First-principles data

## gas-phase dissociation InCl(OiPr) → InCl + OiPr
CCSD(T)//ωB97X-D3(BJ) results
remark: not checked against measurements
bond cleavage energy at 0 K: 1.17 eV

## gas-phase dissociation AlMe2(vinyl) → AlMe(vinyl) + CH3
PBE0-D3(BJ)//ωB97X-D3(BJ) results
remark: not checked against measurements
bond cleavage energy at 0 K: 3.41 eV

## the gas-phase dissociation AlCl2(OSiH3) → AlCl(OSiH3) + Cl
CCSD(T)//ωB97X-D3(BJ) results
remark: not checked against measurements
bond cleavage energy at 0 K: 5.02 eV

## removal of one oxygen atom from an isolated SO<sub>2</sub>F molecule to leave SOF
r2SCAN-D4//ωB97X-D3(BJ) results
remark: not checked against measurements
bond cleavage energy at 0 K: 3.90 eV

## removal of one hydrogen atom from an isolated VH<sub>3</sub> molecule to leave VH<sub>2</sub>
CCSD(T)//ωB97X-D3(BJ) results
remark: not checked against measurements
bond cleavage energy at 0 K: 2.30 eV

## removal of one hydrogen atom from an isolated CH<sub>2</sub>ClI molecule to leave CHClI
PBE0-D3(BJ)//ωB97X-D3(BJ) results
remark: not checked against measurements
bond cleavage energy at 0 K: 3.90 eV

## gas-phase dissociation AsH2(vinyl) → AsH2 + C2H3
CCSD(T)//ωB97X-D3(BJ) results
remark: not checked against measurements
bond cleavage energy at 0 K: 3.00 eV

## removal of one chlorine atom from an isolated OsO<sub>2</sub>Cl<sub>2</sub> molecule to leave OsO<sub>2</sub>Cl
PBE0-D3(BJ)//ωB97X-D3(BJ) results
remark: not checked against measurements
bond cleavage energy at 0 K: 2.55 eV

## gas-phase dissociation SnMe2(OMe)2 → SnMe2(OMe) + OCH3
ωB97M-V//ωB97X-D3(BJ) results
remark: not checked against measurements
bond cleavage energy at 0 K: 3.42 eV

## gas-phase dissociation AlCl(NHtBu) → Al(NHtBu) + Cl
ωB97M-V//ωB97X-D3(BJ) results
remark: not checked against measurements
bond cleavage energy at 0 K: 3.21 eV

## gas-phase dissociation GaH2Et → GaH2 + C2H5
r2SCAN-D4//ωB97X-D3(BJ) results
remark: not checked against measurements
bond cleavage energy at 0 K: 2.74 eV

## removal of one oxygen atom from an isolated NbO<sub>2</sub>Br molecule to leave NbOBr
PBE0-D3(BJ)//ωB97X-D3(BJ) results
remark: not checked against measurements
bond cleavage energy at 0 K: 6.50 eV

## gas-phase dissociation SiMe3(NMe2) → SiMe2(NMe2) + CH3
ωB97M-V//ωB97X-D3(BJ) results
remark: not checked against measurements
bond cleavage energy at 0 K: 3.94 eV

## the gas-phase dissociation InMe2(SMe) → InMe(SMe) + CH3
B2GP-PLYP-D3(BJ)//ωB97X-D3(BJ) results
remark: not checked against measurements
bond cleavage energy at 0 K: 2.58 eV

## removal of one iodine atom from an isolated WO<sub>2</sub>I molecule to leave WO<sub>2</sub>
ωB97M-V//ωB97X-D3(BJ) results
remark: not checked against measurements; spin-contaminated
bond cleavage energy at 0 K: 3.34 eV

## reaction Hf(SiH<sub>3</sub>)Cl<sub>3</sub>(g) → HfCl<sub>3</sub>(g) + SiH<sub>3</sub>(g)
ωB97M-V//ωB97X-D3(BJ) results
remark: not checked against measurements
bond cleavage energy at 0 K: 2.67 eV

## gas-phase dissociation ScCl2(OMe) → ScCl(OMe) + Cl
B2GP-PLYP-D3(BJ)//ωB97X-D3(BJ) results
remark: not checked against measurements
bond cleavage energy at 0 K: 5.26 eV

## gas-phase bond fission of SiFI2 yielding SiI2 + F
ωB97M-V//ωB97X-D3(BJ) results
remark: not checked against measurements
bond cleavage energy at 0 K: 4.60 eV

## reaction Zn(CF<sub>3</sub>)(g) → Zn(g) + CF<sub>3</sub>(g)
B2GP-PLYP-D3(BJ)//ωB97X-D3(BJ) results
remark: not checked against measurements
bond cleavage energy at 0 K: 0.66 eV

## gas-phase dissociation SiMe(OMe)2 → SiMe(OMe) + OCH3
ωB97M-V//ωB97X-D3(BJ) results
remark: not checked against measurements
bond cleavage energy at 0 K: 3.13 eV

## gas-phase dissociation MeNH2 → CH3 + NH2, parent molecule: methylamine
PBE0-D3(BJ)//ωB97X-D3(BJ) results
remark: not checked against measurements
bond cleavage energy at 0 K: 3.50 eV

## gas-phase bond fission of RuF2(CO)2 yielding RuF(CO)2 + F
PBE0-D3(BJ)//ωB97X-D3(BJ) results
remark: not checked against measurements; a ground state's spin is unsure
bond cleavage energy at 0 K: 3.20 eV

## the gas-phase dissociation GeMe(SiH3) → Ge(SiH3) + CH3
B2GP-PLYP-D3(BJ)//ωB97X-D3(BJ) results
remark: not checked against measurements
bond cleavage energy at 0 K: 2.61 eV

## gas-phase bond fission of RuCl3Br yielding RuCl2Br + Cl
CCSD(T)//ωB97X-D3(BJ) results
remark: not checked against measurements; some of this molecule's thresholds have a large triples correction; a ground state's spin is unsure
bond cleavage energy at 0 K: 2.39 eV